{"compound": "MgGeAs2", "space_group": "No. 122", "system": "biaxial ε_∥ = +1.2%, (100) plane", "method": "r2SCAN", "volume per atom [Å³/atom]": 24.9}
{"compound": "wurtzite-stannite Cu2CdSiS4", "system": "at p = 7.5 GPa", "method": "PBEsol", "median energy of optical transitions [eV]": 5.353}
{"compound": "Cd2Zn3SeSTe3", "space_group": "Cm", "system": "Cm order with 67% unlike pairs", "method": "PBEsol", "volume per atom [Å³/atom]": 27.3}
{"compound": "L12 TiPt3", "system": "-3% [110] uniaxial strain, lateral dimensions fixed", "method": "r2SCAN", "remark": "doubtful", "DOS within ~0.2 eV of E_F [states/eV per atom]": 0.387, "Fermi velocity averaged over the Fermi surface [10⁵ m/s]": 2.767}
{"compound": "Ni9AuSi2", "space_group": "No. 123", "method": "SevenNet-l3i5 (machine-learned potential)", "remark": "without LO-TO splitting", "top zone-centre optical mode [cm⁻¹]": 295}
{"compound": "Ba3Ga4Ge2", "space_group": "No. 12", "method": "r2SCAN", "lattice parameter a [Å]": 12.72, "lattice parameter b [Å]": 4.371, "length of lattice vector c [Å]": 9.107, "mass per unit volume [g/cm³]": 5.489, "mean nearest-neighbour (NN) spacing [Å]": 2.845, "cell angle beta (conventional cell) [deg]": 92.12}
{"compound": "Ir2AlB", "space_group": "No. 63", "method": "r2SCAN", "DOS within ~0.2 eV of E_F [states/eV per atom]": 0.246}
{"compound": "CrMoP2", "space_group": "No. 187", "system": "P-6m2 site ordering, fraction of unlike pairs = 6%", "method": "OFR2", "remark": "doubtful: it includes the strain energy of another functional's geometry", "E_rel (reference: P-6m2 ordering, 12% unlike pairs) [meV per atom]": 3.023}